DFT results

## MgSiO3 post-perovskite, Re_Mg defect, 25% Re
hybrid DFT (HSE06) results
remark: doubtful: two programs disagree under PBEsol
highest spin moment of any atom: 0.556 Bohr magnetons

## AgInSe2 (No. 166)
PBEsol0 results
calculated widest band gap in the vicinity of the Fermi level: 0.675 eV
calculated energy gap between occupied and unoccupied states: 0.675 eV
measured: AgInSe2 (chalcopyrite, I-42d): band gap = 1.25 eV

## ordered Ca4Sb2.5P0.5 (No. 82), V_Ca^{0} defect (site 2 of 2), 28-atom cell
DFT (r2SCAN) results
average outward displacement of the defect's nearest neighbors: -0.267 Å
greatest distance moved by any host atom: 1.821 Å

## Li3AlCu12 (No. 229)
vdW-DF3-opt1 results
remark: doubtful: it includes the strain energy of another functional's geometry
enthalpy of formation: -0.1 eV/atom

## Au4Ga3Sn3 (P3m1)
PET-OMAD-S (machine-learned potential) results
K0: 82 GPa

## SrRhBi(010) slab (No. 11), 6.8 Å film
hybrid DFT (HSE06) results
work function φ: 3.3 eV

## SrCa5Ga4P8 (No. 5)
MACE-MPA-0+D3(BJ) (machine-learned potential) results
cell volume per atom: 22 Å³ per atom

## CaSi3 (No. 139), Sc_Ca defect (17-fold site), 1 in 16
r2SCAN+rVV10 results
ΔE_sub: 0.1 eV

## HfPtPd2 (I4/mmm), (100) surface, 9.9 Å film
DFT (r2SCAN) results
mean density of states in a window of roughly ±0.2 eV centred on EF: 0.345 states/eV per atom

## K3CuC4N4 (No. 161), Li_i^{0} defect, 24-atom cell
DFT-PBEsol results
net magnetic moment of the simulation cell (spin only): 1 Bohr magnetons
highest spin moment of any atom: 0.083 Bohr magnetons

## Sr5Al5Sn (No. 187), B_i^{0} defect, 44-atom cell
r2SCAN+SOC results
mean density of states in a window of roughly ±0.4 eV centred on EF: 0.326 states/eV per atom

## boron carbide (B13C2), N_B defect (next to 5 B and 1 C), 1 in 52
SevenNet-0 (machine-learned potential) results
ΔE_sub: 1.7 eV